Computed values

copper monoiodide (Cm) by vdW-DF-cx → calculated minimum direct band gap 0.31 eV; vs lab value: CuI (γ, zincblende, F-43m): band gap 3.12 eV (direct)
Np2Se4S (P2_1/m) by r2SCAN (remark: the magnetic order is undecided) → net magnetic moment μ 1.0 μ_B/atom
Pd5PtBi4 (Pmm2) by r2SCAN → bulk elastic modulus 110 GPa
Sr2Pt2InH2 (C2/c), no spin by r2SCAN → ΔHf -0.7 eV per atom
SrCuIO6 (R3) by r2SCAN+rVV10 (remark: the magnetic order is undecided) → largest site-resolved magnetic moment 1.00 μ_B, saturation magnetization 0.18 T, energy change from FM to the most stable non-FM ordering 0.1 meV per magnetic atom
MnPd3O6 (Cmmm) by r2SCAN+U → calculated electronic band gap 0.3 eV
Ba3Co3O8 (Amm2) by r2SCAN+U → ΔHf -2.0 eV per atom
La2SeS2 (P-3m1), compare: structure by PBE → PBE-optimized volume 28.22 Å³/atom, formation energy ΔEf at the Perdew–Burke–Ernzerhof level -2.150 eV per atom
diiron trioxide (C2/m), double counting: following, kelvin: 600 by PBEsol+DMFT at 600 K → magnetic-ion character at the poorer band edge in DMFT, set to 0 if gapless or if a wide band determines the gap 39 %
VFeSb (P-3m1) by PBE → largest site-resolved magnetic moment 1.89 μ_B, saturation magnetization 0.05 T, unsigned degree of spin polarisation at EF 11 %, energy change from FM to the most stable non-FM ordering -72 meV per magnetic atom
K5TlP2S (Imm2) by HSE06 under pressure (with r2SCAN+rVV10's cells and pressures) → volume deformation potential aV of the HSE06 gap -2.29 eV, HSE06 volume deformation potential of the minimum direct band gap -2.74 eV
dizirconium carbide (P-3m1) by rev-vdW-DF2 → net magnetic moment μ 0.0 μ_B/atom
NaOs2P2 (I4/mmm), compare: mixture by LDA against the same mixture → energy above the competing phase assemblage in the local-density approximation 38 meV per atom
ErPtZn (Pnma) by r2SCAN → ΔHf -1.1 eV per atom
Cr3O8 (P-3) by r2SCAN+U → calculated density 3.09 g/cm^3
K2CdSiS4 (Pmmn) by HSE06 → ΔHf -1.1 eV per atom